Cs2Na2ThO4 (C2/m) / r2SCAN / mean electron mass: 0.53 electron masses
YCu8Al4 (I4/mmm) / r2SCAN / electrons per atom (filled shells, Y 4d): 2.3 / band centre from the Fermi level (filled shells, Y 4d): -2.47 eV / electrons per atom (filled shells, Cu 3d): 9.7 / band centre from the Fermi level (filled shells, Cu 3d): -3.36 eV / electrons per atom (filled shells, Al 3p): 2.8 / band centre from the Fermi level (filled shells, Al 3p): -3.74 eV
LaNi2Sn2 (P4/nmm) / r2SCAN / electrons per atom (filled shells, Sn 5s): 1.4 / band centre from the Fermi level (filled shells, Sn 5s): -7.70 eV / electrons per atom (filled shells, Sn 5p): 2.9 / band centre from the Fermi level (filled shells, Sn 5p): -2.87 eV
C10H26O6P2Sn (P-1) / r2SCAN+rVV10 / bulk modulus: 11 GPa
Ba2Sr3CaMg2Si4O16 (P3m1) / r2SCAN / energy above hull: 7 meV/atom / cohesive energy: 6.09 eV/atom / density: 4.56 g/cm³
Fe2PtO (C2) / HSE06 / calculated band gap: 0.00 eV
C10H16Cl3N5Os (C2/c), Mössbauer signal from 189Os nuclei / r2SCAN+rVV10 / isomer shift against a source of ¹⁸⁹Ir (Os): -0.70 mm/s
Li3Mn4O8 (C2/m) / r2SCAN+U / effective density of valence states at 300 K: 1.8e+20 per cm³ / distance to the next valence band of its spin: 0.06 eV / distance to the valence top of the other spin: 0.16 eV